TlLaSSe (11-20) (R3m), d<sub>slab</sub> = 4.3 Å
functional: DFT-r2SCAN
surface energy: 0.5 J/m2